Computed values

tetragonal Pd5SiSb in #123; r²SCAN; B0 168 GPa
Pd3Se2 in Cmcm; r²SCAN; calculated energy gap 0.00 eV
NaTi2O4 in Pnma, (100) surface; r²SCAN; surface energy per unit area 0.88 J m-2
triclinic NbSe2Br2 in #2, (001) facet; r²SCAN+rVV10; surface energy per unit area 0.13 J m-2
orthorhombic VCoB3 in #63; r²SCAN+rVV10; theoretical density 6.17 g cm⁻³; energy above the lowest-energy combination of other phases -4 meV atom⁻¹; cohesive energy of the solid 6.38 eV per atom; N(EF) 0.33 per eV per atom
Mo2O3 in R-3c, element: O; r²SCAN+U; surface oxygen vacancy formation energy 4.68 eV
orthorhombic In5Si in #65, (041) facet; r²SCAN; work function φ 3.88 eV
Na3LiWO5 in P-1, (110) surface; r²SCAN; surface energy per unit area 0.52 J m-2
Y4C7 in P21/c, interstitial Fe; the study of a defect (r²SCAN, against HSE06's band edges); mid-gap defect formation energy in the most favourable chemical-potential limit 2.28 eV; midgap interstitial formation energy E_form relative to the elemental phase 2.28 eV
orthorhombic calcium titanate; r²SCAN; calculated min. direct gap 2.82 eV [observed: smallest direct gap = 3.5 eV (orthorhombic perovskite, Gamma-Gamma, approximate)]
orthorhombic ScSbO4 in #60; HSE06; calculated energy gap 5.01 eV
PrTaO4 in P21/c; HSE06 (remark: 4f levels left out); calculated energy gap 5.17 eV
tetragonal Hf5Si4 in #92, Pt as a dilute alloying solute; r²SCAN; solution energy of Pt relative to its pure element -0.62 eV; solution energy of Pt referenced to its chemical potential at saturation 1.15 eV; Pt-induced volume change per dopant atom 5.6 Å3
trigonal NiAsO3 in #162; r²SCAN+U; net spin moment 0.00 μB per atom
orthorhombic Ac2Ir in #62, (101) facet; r²SCAN; work function φ 2.64 eV
Fe4Co3 in R-3m; r²SCAN; net spin moment 2.37 μB per atom